GGA-PBEsol gives orthorhombic AgCNS (biaxially strained by +1% in the (001) plane) a m_h* (harmonic average over directions) of 0.785 m_e, an E_strained − E_unstrained of 0.172 meV per atom and a ⟨σ_∥⟩ (tension positive) of 0.256 GPa.
mTASK predicts that Ag2SnCl6 (space group R-3) (remark: doubtful) has a m_h* (harmonic average over directions) of 3.198 m_e.
r2SCAN+D3(BJ) predicts that P2OS2 (space group #12) has a m_h* (harmonic average over directions) of 0.950 m_e.
TASK gives SnB2O3F2 (space group #157) (remark: doubtful) a m_h* (harmonic average over directions) of 1.638 m_e.
rVV10 gives CH4N2O (space group P21212) a m_h* (harmonic average over directions) of 2.860 m_e.
WC gives Ta2Li2Se3S (space group #156) a m_h* (harmonic average over directions) of 0.694 m_e.
BEEF-vdW gives NbTiSrNaO6 (space group #216) (remark: doubtful) a m_h* (harmonic average over directions) of 1.507 m_e.
GGA-PBEsol predicts that magnesium lead tin telluride (MgPb3SnTe5) (space group #166) (R3m chemical order, 14% hetero-pairs) has a m_h* (harmonic average over directions) of 0.145 m_e and a total energy with respect to the R3m configuration with 29% unlike-atom pairs of 4.600 meV per atom.
AM05 predicts that AlPb2NbO6 (space group Amm2) has a m_h* (harmonic average over directions) of 0.488 m_e.
r²SCAN gives tin platinum selenide (SnPtSe4) (space group #74) a m_h* (harmonic average over directions) of 0.544 m_e.
r2SCAN+rVV10 predicts that C10H10Au2Cl2N2Se2 (space group P-1) has a m_h* (harmonic average over directions) of 3.169 m_e.
MS1 predicts that CaBi2S4 (space group R-3m) has a m_h* (harmonic average over directions) of 0.832 m_e.